Simulation summary

With RPBE, we obtain for diffusion of S along the coincidence interface between Rh(111) and Ti-terminated TiN(111) (16:13 coincidence cell, rotation angle 13.9°, TiN strained by -0.4% and -0.4%) (remark: the same calculation in r2SCAN missed its lab check; an idealized interface; may depend on the cell's width) an Em of the substitutional S–Rh vacancy pair along [-101] of 1.82 eV and an Em of the substitutional S–Rh vacancy pair along [1-21] of 1.82 eV.